Calculated properties

PtMgLa (space group P-62m, #189), (11-20) slab, 2 Mg termination above 3 Pt and, on the other side, Mg termination above 2 La by r2SCAN => mean surface energy 0.92 J/m², mean tensile surface stress averaged over directions 1.1 N/m
Sc4GeTe3 (space group I4/mmm, #139), (1 0 1) slab, Te termination above Sc and, on the other side, ScTe termination above Te by r2SCAN => mean surface energy 0.63 J/m², mean tensile surface stress averaged over directions 1.2 N/m
Cu2Bi2O2TeS (space group P4mm, #99), (1 0 1) slab, Te termination above O and, on the other side, S termination above Cu by r2SCAN => mean surface energy 0.55 J/m², mean tensile surface stress averaged over directions -0.1 N/m
V6MgO15 (space group Cm, #8), (2 0 1) slab, half a layer of O termination above Mg and, on the other side, half a layer of O termination above V by r2SCAN => mean surface energy 0.32 J/m², mean tensile surface stress averaged over directions -0.6 N/m